1. Hf3CrN5 (P2_1/m, #11): r2SCAN meta-GGA energy of formation -1.55 eV/atom